Simulation summary

According to PBEsol, hafnium zirconium aluminum arsenide (HfZr$_{5}$AlAs$_{2}$) (Amm2) has a bulk modulus B of 128 GPa.

According to PBEsol, a Zn-on-Al substitution (11-fold site) in intermetallic Pt$_{2}$Al$_{3}$ (P-3m1) (site fraction 1/27) has an electronic density of states near the Fermi level (within about 0.4 eV) of 0.199 states/eV per atom.

At the r2SCAN level, calcium manganese bismuth oxide (Ca$_{2}$MnBiO$_{6}$) (C2/m) (remark: not the ground state) shows a cell volume per atom of 12.4 Å3/atom.

According to HSE12, the (110) surface of In2AlP3 (Cmc21) (11.9 Å film) has a theoretical minimum vertical band gap of 2.686 eV.

At the HSE06 level, a Re-on-Y substitution in 2H delafossite YCuO$_{2}$ (site fraction 1/8) shows a theoretical E$_{gap}$ (HOMO-LUMO) of 1.240 eV, a cell spin magnetic moment of 2 Bohr magnetons and a maximum site-projected spin moment of 1.135 Bohr magnetons.

According to HSE06, intermetallic Hf$_{5}$Rh$_{4}$Zn (P4/mmm) (remark: doubtful: it includes the strain energy of another functional's geometry) has a ΔH$_{f}$ of -0.82 eV per atom.

At the LDA level, a neutral vacant In site (site 2 of 2) in scandium indium aluminum nitride (Sc$_{3}$In$_{2}$Al$_{3}$N$_{8}$) (P3m1) (supercell of 48 atoms) shows a theoretical largest energy gap near the Fermi level of 0.783 eV and a theoretical E$_{gap}$ (HOMO-LUMO) of 0.000 eV.

At the LDA level, a free-standing 2D crystal of C1 Se3 Ta3 (R-3) (2 ML) shows an electronic density of states near the Fermi level (within about 0.2 eV) of 0.421 states/eV per atom.

According to r2SCAN+rVV10, a Hg-on-In substitution in intermetallic LaNi$_{2}$In (Pmma) (site fraction 1/8) has a ΔE$_{sub}$ of 0.20 eV.

At the PBEsol level, Co2PdNiGe8 (C2) shows a cell volume per atom of 14.9 Å3/atom.

According to HSE06, indium gallium aluminum nitride (In$_{2}$Ga$_{2}$AlN$_{5}$) (Cm) has a theoretical largest energy gap near the Fermi level of 1.957 eV and a theoretical E$_{gap}$ (HOMO-LUMO) of 1.957 eV.

At the r2SCAN level, lead polonide(110) (Fm-3m) (slab thickness = 7.0 Å) shows an average nearest-neighbor distance of 3.251 angstrom, a slab thickness between the outermost nuclei of 4.634 angstrom and a shortest interatomic contact of 3.197 angstrom.

At the r2SCAN+D3(BJ) level, a free-standing 2D crystal of zirconium vanadium telluride (Zr$_{2}$VTe$_{6}$) (C2/m) (2 ML) shows an electronic density of states near the Fermi level (within about 0.2 eV) of 0.385 states/eV per atom, an electron spin polarization in an energy window around E$_{F}$ of 55.25 % and a maximum site-projected spin moment of 1.912 Bohr magnetons.

According to r2SCAN+SOC, intermetallic Sr$_{2}$PtAuAl$_{12}$ (I4/mmm) (remark: doubtful: it includes the strain energy of another functional's geometry) has a mixing energy relative to SrPtAl$_{6}$ and SrAuAl$_{6}$ in the P4/mmm structure of -7.503 meV atom⁻¹.

According to MS-B86bl, a neutral vacant Te site (next to 4 Sr and 2 Y) in strontium yttrium telluride (Sr$_{4}$YTe$_{5}$) (I4/m) (30-atom supercell, referenced to the pure elements) (remark: doubtful: it includes the strain energy of another functional's geometry) has a formation energy of 3.87 eV.

According to HSE03, intermetallic La$_{3}$AuAg$_{3}$(010) (Imm2) (slab thickness = 9.4 Å) has a work function φ of 3.23 eV.

According to PBEsol, intermetallic Y$_{6}$Rh$_{5}$Ga(001) (Immm) (slab thickness = 7.2 Å) has an E$_{surf}$ of 1.38 J/m².

At the r2SCAN+rVV10 level, Ni substituting for Mg (site 1 of 2) in clinopyroxene MgGeO3 (C2/c) (1 in 8) shows a cell spin magnetic moment of 2 Bohr magnetons and a maximum site-projected spin moment of 1.690 Bohr magnetons.

At the r2SCAN+D3(BJ) level, a neutral In vacancy (site 6 of 6) in In2NAs (P1) (24-atom cell, from the pure elements) shows a formation energy of 4.23 eV.

According to PET-OMAD-S (machine-learned potential), intermetallic YSc$_{4}$(110) (I4/mmm) (slab thickness = 9.3 Å) has an E$_{surf}$ of 1.03 J/m².

At the PET-MAD-S 1.6+D3(BJ) (machine-learned potential) level, Au substituting for Si in CdI2-type SiS2 (P-3m1) (1 in 9) shows a ΔE$_{sub}$ of 2.81 eV.

At the HSE06 level, BaZnSe2 (P42/m) shows a ΔH$_{f}$ of -1.48 eV per atom.

At the LDA level, Al3 As2 In1 P2(010) (Cm) (slab thickness = 4.0 Å) shows a theoretical minimum vertical band gap of 2.130 eV.

At the PBEsol level, the (11-20) surface of zinc rhenium fluoride (ZnReF$_{6}$) (R-3) (slab thickness = 10.3 Å) shows an E$_{surf}$ of 0.65 J/m².